crystal, space group, method, optical absorption per unit volume of a small spherical particle in water between 400 and 700 nm [μm²/μm³], optical absorption per unit volume of a small spherical particle in water between 700 and 1350 nm [μm²/μm³]
hollandite-type Ru4KO8, -, DFT (r2SCAN), 14, 6.9
CdCu2Sc3, P4/mmm, DFT (r2SCAN), 23, 10
CuCoSb, P4/nmm, DFT (r2SCAN), 14, 6.9
LaFeNi2, R-3m, DFT (r2SCAN), 14, 4.8
Ag3Pd2, P2_1/m, DFT (r2SCAN), 22, 5.4
YAu2Zn, Fm-3m, DFT (r2SCAN), 35, 2.3
SnInMgSc, Pmmm, DFT (r2SCAN), 16, 4.7
Zr2Zn2Ga, C2/m, DFT (r2SCAN), 16, 6.0
MgScCa2O, P4/mmm, DFT (r2SCAN), 25, 11
Zn4ZrCa3, P4/mmm, DFT (r2SCAN), 25, 6.6
Pt7RhB3, Cm, DFT (r2SCAN), 17, 4.4
Al3Zn, Cmmm, DFT (r2SCAN), 3.4, 1.0
Pt3Fe, I4/mmm, DFT (r2SCAN), 10, 3.4
Nb3P, I-4, DFT (r2SCAN), 11, 3.6
InPd2Sc3, P4/mmm, DFT (r2SCAN), 23, 8.3
PtPd3La2P4, P-4m2, DFT (r2SCAN), 17, 8.1
Zn4AuPt3Ba2, P-4m2, DFT (r2SCAN), 23, 5.0
PdBaSi2, Pmmn, DFT (r2SCAN), 16, 7.5
Ba6PSe2Br3, C2/m, r²SCAN+rVV10, 5.7, 28
Al6Ag2Ba, P4/mmm, DFT (r2SCAN), 8.1, 2.4
Al7Sr2, P-3m1, DFT (r2SCAN), 11, 3.2
AlGaLa2, P4/mmm, DFT (r2SCAN), 14, 3.1
Tb2Au2Sn, P4/mbm, DFT (r2SCAN), 17, 4.1
InCa3O, Pm-3m, DFT (r2SCAN), 13, 18